DFT results

[r²SCAN] In3PAs2 in Cm, neutral native indium interstitial, 36-site supercell, all Δμ = 0 relative to the elemental phases (remark: doubtful): energy of formation = 2.34 eV
[BEEF-vdW] YNi4As2 in P4_2/mnm, neutral nickel on the arsenic site, 28-site supercell, all Δμ = 0 relative to the elemental phases (remark: doubtful: it includes the strain energy of another functional's geometry): energy of formation = 1.67 eV
[LDA] V7Rh in Im-3m, neutral V-on-Rh antisite, 32-atom cell, Rh-rich (remark: doubtful: it includes the strain energy of another functional's geometry): energy of formation = 1.37 eV
[r²SCAN] BaCa3Pd in I4mm, neutral calcium on the barium site, 25-site supercell, all Δμ = 0 relative to the elemental phases: energy of formation = -0.03 eV
[r²SCAN] CdZn3S2Se2 in Pm, neutral sulfur on the cadmium site, 32-site supercell, all Δμ = 0 relative to the elemental phases: energy of formation = 3.71 eV
[GGA-PBEsol] Zr8Ge2C3N3 in P-3m1, neutral germanium on the nitrogen site (site 2 of 2), 48-site supercell, all Δμ = 0 relative to the elemental phases: energy of formation = 4.73 eV
[GGA-PBEsol] In4Ga3P2As5 in R3m, neutral arsenic vacancy (site 1 of 5), 42-site supercell, all Δμ = 0 relative to the elemental phases: energy of formation = 2.10 eV
[r²SCAN] GeSi5 in P2/c, neutral silicon on the germanium site, supercell of 48 atoms, under germanium-rich conditions: energy of formation = -0.03 eV
[MACE-MPA-0 (machine-learned potential)] Hf2MnIr in Fm-3m, neutral hafnium vacancy, 32-site supercell, all Δμ = 0 relative to the elemental phases: energy of formation = 3.51 eV
[AM05] Sc2IrCo in Fm-3m, neutral cobalt on the iridium site, 32-site supercell, all Δμ = 0 relative to the elemental phases (remark: doubtful: it includes the strain energy of another functional's geometry): energy of formation = 1.53 eV
[GGA-PBEsol] Ca4Ag3Bi in R-3m, neutral Ca vacancy (next to 7 Ag, 1 Bi and 6 Ca), 32-atom cell, from the pure elements: energy of formation = 1.82 eV
[HSE] Y3Ru2Ni in P4/mmm, neutral Y vacancy (14-fold site), 24-atom cell, from the pure elements (remark: doubtful: it includes the strain energy of another functional's geometry): energy of formation = 5.74 eV